DFT results

1. tetragonal Mg2CuAgSb2 (I-4c2), temperature: 300: r²SCAN+rVV10 lattice thermal conductivity in its best direction at 300 K by the Boltzmann equation in r2SCAN 0.94 W/(m K), mean lattice thermal conductivity with one isotope of each element at 300 K by the Boltzmann equation in r2SCAN 0.93 W/(m K), share of the heat-carrying phonons' scattering that is by four-phonon collisions at 300 K by the Boltzmann equation in r2SCAN 11.9 %, free path beyond which half of the heat is carried at 300 K by the Boltzmann equation in r2SCAN 20.6 nm, lattice thermal conductivity along a at 300 K by the Boltzmann equation in r2SCAN 0.94 W/(m K), lattice thermal conductivity along b at 300 K by the Boltzmann equation in r2SCAN 0.94 W/(m K)
2. α-Zr2N2S(01-11) slab: r2SCAN ionization potential 5.32 eV
3. cubic K4CdGa12Sb6P4 (I-43m), temperature: 900, bands: hse06, carriers: electrons, doping: 19: AMSET without the carriers' screening of phonons (r²SCAN's bands fitted to HSE06's, with spin-orbit coupling) Seebeck coefficient with 10¹⁹ electrons per cm³ at 900 K by AMSET -437 μV/K, peak power factor with electrons at 900 K by AMSET 58.1 μW/(cm K²), peak power factor with electrons at 900 K by AMSET along the best axis 58.1 μW/(cm K²), ratio of the best axis's peak power factor with electrons at 900 K by AMSET to the worst axis's at that doping 1.0, peak figure of merit with electrons at 900 K for an assumed lattice 1.90
4. Mg4P6ON12 (I-43m): r2SCAN formation energy -1.08 eV per atom
5. Y2MgAu6 (I4/mmm): r²SCAN, from the Fermi surface mean plasma frequency 5.09 eV
6. monoclinic Ag2HgSnSe2S2 (C2): r²SCAN+rVV10 bulk modulus 42 GPa
7. Ti6TaV3O22 (P1): r²SCAN+U net magnetic moment 0.00 μB per atom
8. trigonal In2Te (P-3m1), spin-orbit: if heavy: Ziman's formula (on r²SCAN's electron-phonon coupling, with PBEsol's spin-orbit correction) rise of the phonon-limited resistivity with temperature at 300 K in r2SCAN, with any correction for spin-orbit coupling 0.339 % per K
9. FeCo3Ni2 (Cmmm): r2SCAN volume 10.9 Å³ per atom
10. orthorhombic PdGe3O8 (Cmmm), temperature: 300: Boltzmann equation in r²SCAN mean lattice thermal conductivity in r2SCAN at 300 K 39.2 W/(m K), lattice thermal conductivity in its worst direction at 300 K by the Boltzmann equation in r2SCAN 31.02 W/(m K), ratio of the best direction's lattice thermal conductivity to the worst's at 300 K by the Boltzmann equation in r2SCAN 1.70, mean width of the phonons, as a share of their frequency, at 300 K by the Boltzmann equation in r2SCAN 0.76 %, share of the lattice thermal conductivity that is tunnelling between modes at 300 K by the Boltzmann equation in r2SCAN 1.19 %
11. tetragonal lithium lutetium fluoride (P-42c): r2SCAN static dielectric constant 8.2
12. cubic cobalt digermanide (Fm-3m): PBEsol net magnetic moment 0.00 μB per atom
13. monoclinic Sb4Se5S (P21): r²SCAN+rVV10 bulk modulus 20 GPa
14. AgGa3 (P4/mmm): r²SCAN+rVV10 volume 17.0 Å³ per atom
15. cubic LiTl2CrF6 (Fm-3m), element: Li: harmonic phonons (r²SCAN, with PBEsol+U's Born charges) root-mean-square displacement of Li along one axis at 0 K by r2SCAN 0.1254 Å, root-mean-square displacement of Li along one axis at 298 K by r2SCAN 0.274 Å
16. MgGa2SiAs4 (I-42m): r²SCANh formation energy -0.45 eV per atom
17. LiTiPdIn (F-43m), temperature: 300: r2SCAN lattice thermal conductivity along c at 300 K by the Boltzmann equation in r2SCAN 8.54 W/(m K)
18. AlBN2 (I-42d): r2SCAN formation energy -1.23 eV per atom
19. tetragonal Co4Be17Al3 (I-42m): r2SCAN computed band gap 0.00 eV
20. Pb3Mo2O9 (R-3m): r²SCANh volume 12.9 Å³ per atom
21. half-Heusler FeTiTe(110) slab, without spin polarization: r²SCAN+rVV10 surface energy 1.90 J/m²
22. rhombohedral Fe8Sn (R-3): r2SCAN bulk modulus 158 GPa
23. monoclinic ZrTi5N6 (C2/m): r²SCAN+DMFT at 600 K with no U on the anions weight of the conductivity under 0.5 eV by DMFT, as a share of the bands' 91 %, daylight transmittance of a metal's 10 nm film by DMFT 70 %, solar absorptance of a flat surface by DMFT 27 %, absorption coefficient at 5000 nm by DMFT 69.4 per μm, reflectance at 5000 nm by DMFT 97 %, paramagnet's gap in DMFT's optics 0.0 eV
24. Ta3Ir4In2Sb3 (P-43m), (221) surface: r²SCAN+rVV10 (remark: may be polar) surface energy 2.04 J/m²
25. LiCo2B2 (I4/mmm): r2SCAN highest vibration at Γ, without the longitudinal shift 604 cm⁻¹, lowest optical vibration 264 cm⁻¹, root-mean-square frequency of the vibrations 404 cm⁻¹
26. orthorhombic BiScO4 (Cmmm): r²SCAN+rVV10 bulk modulus 171 GPa
27. monoclinic Se8S (C2): HSE06 computed band gap 1.84 eV
28. orthorhombic TcRuB4 (Pmmn): r2SCAN density 7.54 g/cm³, energy above competing phases 6 meV/atom, cohesive energy 6.63 eV/atom, states at Fermi level 0.19 per eV per atom
29. hexagonal Fe9Ga2Ge3Te8 (P-6m2): r2SCAN resistivity times mean free path 32.2 10⁻¹⁶ Ω m², resistivity times mean free path, along the best axis 21.7 10⁻¹⁶ Ω m², spin polarisation of the current, negative for the minority spin 62 %
30. tetragonal Mg2VIr3 (P4/mmm): Meep, on r²SCAN wire-grid extinction ratio at 365 nm 34.0 dB, wire-grid transmittance at 365 nm 67 %
31. trigonal potassium lutetium tungstate (P-3m1): r2SCAN net magnetic moment 0.00 μB per atom
32. ScAsO4 (Cmcm): r2SCAN bulk modulus 87 GPa